DFT results

compound  space group  theory  G [GPa]  Young's modulus E [GPa]  ν  calculated density [g/cc]  bulk modulus (K) [GPa]  universal elastic anisotropy (A_U)
YAu3Al3  P21/m  DFT-r2SCAN  40.7  108  0.33  9.65  106  0.57
C₈H₁₄O₁₂Zn  P-1  r2SCAN+rVV10  10.3  27.4  0.34  2.05  23.8  3.0
Mo2CoB2  Immm  DFT-r2SCAN  211  521  0.23  8.93  327  0.11
CrRhPt₁₄  P4/mmm  DFT-r2SCAN  77.1  210  0.36  19.8  258  0.16
Ba₅Ge₂As  I4/mcm  DFT-r2SCAN  16.7  41.8  0.25  5.05  27.9  0.28
HfZn  Pm-3m  DFT-r2SCAN  55.1  144  0.31  11.5  126  2.0
La₂Ni₄SbAs₃  P-4m2  DFT-r2SCAN  50.2  132  0.31  8.00  118  0.09
MnV₂Te₆  C2/m  r2SCAN+rVV10  17.5  45.0  0.29  6.51  33.2  1.7
Zr₃Ge  P4₂/n  DFT-r2SCAN  57.0  147  0.29  6.81  116  0.08
C₇H₁₂O₂  P2₁  r2SCAN+rVV10  5.9  15.2  0.28  1.26  11.4  0.83
CuSn₄  P4/mmm  DFT-r2SCAN  13.8  38.5  0.39  7.19  60.1  3.6
Ge₂P₂S₆  Pc  r2SCAN+rVV10  12.1  29.6  0.22  2.91  15.5  2.3
PdIrF₆  P-31c  DFT-r2SCAN  22.6  59.0  0.31  6.63  50.9  0.95
La₄AgAl  P4/mmm  DFT-r2SCAN  20.5  51.7  0.26  6.07  35.3  1.1
Cu₂GaBSe₄  I-4  DFT-r2SCAN  40.3  104  0.29  5.63  81.4  0.59
ScNiIn  P-62m  DFT-r2SCAN  40.3  107  0.33  6.86  105  1.0
MgPtZn3  P21/m  DFT-r2SCAN  41.0  107  0.30  8.75  88.1  0.73
Ca2RhIr3P4  P-4m2  DFT-r2SCAN  63.7  170  0.33  9.09  169  0.16
Rb4SnO4  P-1  DFT-r2SCAN  12.7  33.8  0.33  4.29  33.3  0.82
CsCl-type GdAg  -  DFT-r2SCAN  28.0  73.9  0.32  8.99  68.1  0.26
GdOs2CP  Cmcm  DFT-r2SCAN  81.8  219  0.34  12.9  223  0.44
Ba2Mg6Zn  C2/m  DFT-r2SCAN  11.7  30.6  0.30  3.03  25.8  0.73
BiFe(SeO₃)₃  P2₁2₁2₁  r2SCAN+U  23.6  60.2  0.28  5.02  44.1  1.4
MgHfTi  P4/nmm  DFT-r2SCAN  39.4  98.7  0.25  6.70  66.1  3.6